First-principles data

Ge3Se2Sn3Te4 [Cm] by r2SCAN+rVV10 → formation energy -0.20 eV/atom
BrI11Pb4Zn2 [Pm] by DFT-LDA (remark: doubtful: it includes the strain energy of another functional's geometry) → formation energy -0.85 eV/atom
Co2Ge2Nb [I4/mmm] by GGA-PBEsol → formation energy -0.25 eV/atom
Hf3Si2 [P4/mbm] by r²SCAN → formation energy -0.84 eV/atom
C4H6Se4 [P21/c] by HSE06+D3(BJ) (remark: doubtful: the cell's symmetry or starting geometry may have kept it from a lower structure) → formation energy 0.16 eV/atom
BeSSe3Zn3 [Cm] by PET-OMat-S (machine-learned potential) → formation energy -0.74 eV/atom
GeMn2Se4 [I-42m] by MACE-MPA-0 (machine-learned potential) → formation energy -0.36 eV/atom
BaBi2CaZn [Cmc21] by r²SCAN → formation energy -0.89 eV/atom
AsGa3InSb3 [Amm2] by r2SCAN+D3(BJ) → formation energy -0.24 eV/atom
CoCu4W [F-43m] by MACE-MPA-0 (machine-learned potential) → formation energy 0.31 eV/atom
AsTlF6 [R-3] by PET-MAD-S 1.6 (machine-learned potential) → formation energy -1.99 eV/atom
LaPdAuSn2 [P4/nmm] by vdW-DF-C09 → formation energy -0.72 eV/atom